DFT results

A C atom (in C3H5O2; bonded to 3 H and C) of reacted EtCOOH (split into C3H5O2 (on Si) and H (on O)) on dried amorphous SiO2, with strained, exposed Si and 1.4 free OH per nm² (coverage 0.69 per nm²) was studied in HSE06 ΔSCF on r2SCAN+rVV10 geometries (remark: not checked against measurements; one small patch, and a learned potential made the glass; the surface is metastable, as it has a lower form; other products may be lower), where its core-level C 1s binding-energy shift (relative to C bonded to 3 H and C in gaseous EtCOOH) equals 0.26 eV.
A C atom (in C13H17HfO; bonded to 3 C and Hf; one of 2 alike) of the adsorbed product of the step O-H* + Hf(MeCp)2Me(OMe) → O-Hf(MeCp)2(OMe)* + CH4 on surface-hydroxylated m-HfO2(-111) (2.3 OH_t and 2.3 OH_br per nm²) (at a coverage of 0.76/nm²) was studied in HSE06 ΔSCF on r2SCAN+rVV10 geometries (remark: not checked against measurements; the product may have lower forms), where its core-level C 1s binding-energy shift (relative to C bonded to 3 C and Hf in gaseous Hf(MeCp)2Me(OMe)) equals -0.04 eV.
A C atom (bonded to 3 H and N; C-N 1.46 Å; one of 4 alike) of intact adsorbed ZrCp(NMe2)3 on (2×2)-O_hcp/Ru(0001) at θ_O = 0.25 (at a coverage of 0.99/nm²) was studied in RPBE ΔSCF on r2SCAN+rVV10 geometries (remark: not checked against measurements), where its C 1s core-level shift with respect to C bound to 3 H and N in gaseous ZrCp(NMe2)3 after adding the adsorbate-free surface's work function equals -0.43 eV.
A C atom (in CHF2; bonded to H and 2 F, and to O of the surface) of reacted CF2 (turned into CH2F2O (with H2O from the slab, with no bond to the surface)) on OH-terminated amorphous Al2O3 (7.2 OH nm⁻²) (at a coverage of 0.90/nm²) was studied in HSE06 ΔSCF on r2SCAN+rVV10 geometries (remark: not checked against measurements; one small patch, and a learned potential made the glass; the surface is metastable, as it has a lower form; other products may be lower), where its ΔBE(C 1s) vs. gas-phase CF2 (reference C bonded to 2 F) equals -0.91 eV.
A C atom (bonded to 2 H and 2 C) of intact adsorbed EtCOOH on pristine Mo(110) (at a coverage of 0.89/nm²) was studied in r2SCAN ΔSCF on r2SCAN+rVV10 geometries (remark: not checked against measurements), where its core-level C 1s binding-energy shift (relative to C bonded to 2 H and 2 C in gaseous EtCOOH, after adding the adsorbate-free surface's work function) equals -1.55 eV, its initial-state part of the C 1s shift (relative to C bonded to 2 H and 2 C in gaseous EtCOOH, after adding the adsorbate-free surface's work function) equals 0.60 eV and its final-state (screening) part of the C 1s shift (relative to C bonded to 2 H and 2 C in gaseous EtCOOH, after adding the adsorbate-free surface's work function) equals -2.15 eV.
A C atom (bonded to 2 H, N and C; C-N 1.46 Å, C-C 1.52 Å) of intact adsorbed SiH3(NEt2) on clean RuAl(110) surface (at a coverage of 1.00/nm²) was studied in PBEsol ΔSCF on r2SCAN+rVV10 geometries (remark: not checked against measurements; at best metastable, as a reacted form is lower), where its core-level C 1s binding-energy shift (relative to C bonded to 2 H, N and C in gaseous SiH3(NEt2), after adding the adsorbate-free surface's work function) equals -1.03 eV.
Within PBEsol ΔSCF on r2SCAN+rVV10 geometries, a C atom (bonded to 3 H and Ga; one of 3 alike) of intact adsorbed GaMe3 on bare Si(100), with buckled dimers (p(2×2)) (coverage 0.85 per nm²) (remark: not checked against measurements; at best metastable, as a reacted form is lower) is found to have a ΔEB(C 1s) relative to gas-phase TMGa (C bound to 3 H and Ga) of -2.24 eV.
A C atom (in C2H9N2Si; bonded to 3 H and N; one of 2 alike) of the adsorbed product of the step N-SiH(NMe2)2* + NH3 → N-SiH(NH2)(NMe2)* + HNMe2 (earlier: SiH(NMe2)3 binds at N-H and loses NMe2 as HNMe2) on (0001) surface of β-Si3N4 with NH2 and NH coverages of 6.0 and 6.0 nm⁻² (at a coverage of 0.67/nm²) was studied in PBEsol ΔSCF on r2SCAN+rVV10 geometries (remark: not checked against measurements; the product may have lower forms), where its C 1s core-level shift relative to C bonded to 3 H and N in gas-phase SiH(NMe2)3 equals -1.17 eV.